LDA gives (La, N) co-substituted perovskite SrTiO3 (1 La on Sr sites and 1 N on O sites per 8 formula units) (minimum-energy configuration among those sampled, fully optimized, C2 symmetry, a ≤ b ≤ c in pseudocubic notation, monodomain, clamped-cell response at 0 K) (remark: the same calculation in r2SCAN+rVV10 missed its lab check; functionals disagree on whether it's polar; the cell is polar, so this may be a frozen ferroelectric's response; omits the quantum motion that keeps real SrTiO3 non-polar) a differential permittivity along c averaged over fields from −1 to +1 MV/cm of 189, an electric-field-induced polarisation in the c direction at 1 MV/cm of 16.68 μC cm⁻² and a stored energy density U under an electric field of 1 MV/cm along c of 6.25 J/cm³.
transition-state theory on optB88-vdW//r2SCAN+rVV10 predicts that HfCl4 adsorbed on a full inhibitor layer of (dimethylamino)trimethylsilane (bound by SiMe3(NMe2) → SiC5H14N* + ½ H2; 2.0 per nm²) on bare (0001) face of cobalt (surface cell area 1.47 nm², p = 10 Pa) (remark: not checked against measurements; it binds more strongly between the inhibitors; with estimated vibrations) has a base-10 logarithm of the equilibrium fractional coverage of the intact adsorbate at 250 °C, without reactions of -5.9.
RPBE//rev-vdW-DF2 predicts that an adlayer of atomic O on Al-terminated γ-TiAl(110) (A = 1.37 nm²) (remark: not checked against measurements) has a ΔEf per adsorbate at 0.7 nm^-2 vs. O2(g), mean of -3.85 eV.
r2SCAN+rVV10 predicts that a 3-layer stack of WSe2 in AbA CaC AbA stacking (sites lettered from the bottom, anions in capitals, doped by two symmetric gates, carriers at 300 K, atoms held fixed) (remark: not checked against measurements) has a share of the conduction electrons in layer 1 from the bottom at n2D = 1×10¹³ cm⁻² of 0.25, a share of the conduction electrons in layer 2 from the bottom at n2D = 1×10¹³ cm⁻² of 0.51, a share of the conduction electrons in layer 3 from the bottom at n2D = 1×10¹³ cm⁻² of 0.25, a share of the conduction electrons in layer 1 from the bottom at n2D = 3×10¹³ cm⁻² of 0.28, a share of the conduction electrons in layer 2 from the bottom at n2D = 3×10¹³ cm⁻² of 0.43 and a share of the conduction electrons in layer 3 from the bottom at n2D = 3×10¹³ cm⁻² of 0.28.
PBEsol on HSE06 geometries gives an O dopant on a N site in zinc-blende boron nitride (charge 0, spin 1/2, about Td symmetry, nucleus: B with 4 N at 1.56 to 1.57 Å, 2.56 Å from the atom with the most spin, mean of 12 alike) (remark: this charge is never the stable one; may not be the lowest state of this charge; not fully relaxed; the cell is far too small for this state) an isotropic ¹¹B hyperfine coupling constant of 0.23 MHz, a dipolar hyperfine coupling T of ¹¹B (A∥ = a_iso + 2T) of 0.55 MHz, a CQ(¹¹B) of 0.16 MHz and a spin density integrated over the atom's Voronoi cell of 0.010 electrons.
B2GP-PLYP-D3(BJ)//ωB97X-D3(BJ) predicts that the gas-phase dissociative ionization e⁻ + SiH(NEt2)2 → SiH(NEt2)⁺ + NEt2 + 2 e⁻ (remark: not checked against measurements) has a reaction threshold energy from thermochemistry at 0 K of 9.91 eV.
ωB97X-D3(BJ) gives gaseous GeH3Ph (name: phenylgermane) a stockholder (Hirshfeld) charge on Ge of 0.28 e, a partial charge (Hirshfeld) per terminal H on the central Ge of -0.07 e and a Hirshfeld charge on the phenyl ligand of -0.09 e.
r2SCAN+rVV10 predicts that the reaction Hf(NMe2)4 → HfC8H24N4(H)* (in which the surface's O-H bond parts, with what it took from the surface in brackets; Hf(NMe2)4 = tetrakis(dimethylamido)hafnium) at a full inhibitor layer of (dimethylamino)trimethylsilane (bound by SiMe3(NMe2) + H* → SiC3H9* + C2H7N; 2.5 per nm²) on amorphous HfO2 surface with an OH density of 6.7 nm⁻² (supercell area of 1.19 nm²) (remark: not checked against measurements; a product has no bond to the surface, and might desorb; one patch of a glass that a learned potential made) has a reaction energy to the adsorbed products, relative to the separated reactants of -0.79 eV.
HSE06 (relaxed in HSE06) gives a peroxo species hosting self-trapped holes (charge state +2) in amorphous InGaZnO4 from a 3 K/ps quench (localized within a few Å of a VBM O site, initial d(O–Zn) = 1.89, 1.94, 1.99, 2.10 Å) (remark: a learned potential made the glass; not checked against measurements, and a related check on crystals missed; one site in one model) a transition level (2+/0) below Ec of 1.48 eV and a transition level (2+/0) above Ev of 1.09 eV.
ωB97M-V/SMD//B3LYP-D4 predicts that the aqueous reaction H2O + H8O7Si5 (SMILES O[Si]12O[SiH2]O[SiH](O[SiH2]O1)O[SiH2]O2) → H10O8Si5 (SMILES O[SiH2]O[SiH]1O[SiH2]O[Si](O)(O)O[SiH2]O1) (non-ionized species at 1 mol·L⁻¹ in pure water, solvent not modeled explicitly) (remark: checked against only a few measurements) has a change in Gibbs energy on reaction at 25 °C of 17.4 kJ mol⁻¹ and a ΔrE (electronic) of -15.3 kJ mol⁻¹.
r2SCAN + Landauer transport predicts that the Σ3 (22-1)/(001)[1-10] asymmetric tilt grain boundary in L12 Al3Sc (remark: this method missed its lab check on pure metals' clean boundaries) has an area-normalized resistance of 1.41 fΩ m², an average probability that an electron coming from the (22-1) grain is reflected of 43.5 %, an average probability that an electron coming from the (001) grain is reflected of 45.6 % and a specific Landauer conductance (per unit area) of 0.3158 ×10¹⁵ S/m².
r2SCAN+rVV10 predicts that a free-standing (-111) film of 5 cation layers cut from monoclinic (P21/c) ZrO2 (1×2 cell, bare) (remark: not checked against measurements) has a surface energy per unit area (mean of both faces) of 1.36 J/m2, a ΔE_tot w.r.t. the bulk P21/c phase of 377.3 meV per cation and an absolute electrostatic potential energy difference between the vacuum regions on either side of the slab of 0.00 eV.
DD-RSH-CAM predicts that a B dopant on a Zr site in HfZrO4 (HZO) (space group P21) (chemically ordered alloy) (remark: a further charge may be stable; this method missed its lab check) has a highest stable defect charge state of 3 e and a lower end of the stable charge-state range of -1 e.
HSE06-D3//r2SCAN+rVV10 predicts that Ta(NtBu)(NEt2)3 adsorbed on hydroxylated anatase TiO2(001), with 4.7 terminal OH per nm² (coverage 0.39 per nm², reacted: TaC16H40N4 (with H from the surface, unbound)) (remark: not checked against measurements; the real surface's reconstruction is left out; other products may be lower) has a reactive adsorption energy E_ads vs. gas-phase adsorbate (more negative = stronger binding) of -2.18 eV.
a collision-limit estimate on CCSD(T)//PBE0-D3(BJ) predicts that the gas-phase reaction TeMe(nPr) → TeMe + nPr (remark: not checked against measurements; spin-orbit coupling is treated only roughly) has a log10 of the upper limit to the high-pressure-limit rate constant (s⁻¹) at 200 °C of -5.2, a log10 of the upper limit to the high-pressure-limit rate constant (s⁻¹) at 300 °C of -1.0 and a log10 of the upper limit to the high-pressure-limit rate constant (s⁻¹) at 400 °C of 2.0.
r2SCAN+rVV10 predicts that the reaction HfCl4 → HfCl3* + Cl* at a full inhibitor layer of (dimethylamino)dimethyl(octyl)silane (bound by SiMe2(nOct)(NMe2) → SiC12H28N* + ½ H2; 1.3 per nm²) on bare (111) face of copper (supercell area of 1.48 nm²) (remark: not checked against measurements; the inhibitors move aside, over an unknown barrier; the top may be a constrained point on the way into the layer) has a transition-state energy referenced to the reactants at infinite separation of 0.14 eV and a shift of the transition-state energy by the inhibitor, inhibited less uninhibited surface, each at its best site of 1.25 eV.